{"formula": "Tl2Cu7Mg16Al7Se32", "sg": "P-42m", "case": "anion: Se", "xc": "r2SCANh", "reaction energy for hydrolysis to H2Se [eV per H₂O]": -1.09}